Computed values

| Compound | Case | Functional | Remark | Result |
|---|---|---|---|---|
| c-[CH2CH2CHCHCH] adsorbed on CoSi2(111) with Si termination | - | rev-vdW-DF2 | this method missed its lab check | ΔE_form (ref. CH4(g) and H2(g)) 4.43 eV |
| gaseous InMe3(NHMe2) | name: (dimethylamine)trimethylindium | ωB97X-D3(BJ) | - | zero-point energy 5.490 eV |